DFT results

When a neutral vacant zirconium site (Va_Zr) (next to 4 S and 2 Se) in a sheet of Zr3S2Se3Te (27-site supercell, all Δμ = 0 relative to the elemental phases) is calculated with DFT (PBEsol), the formation energy E_f is 5.76 eV.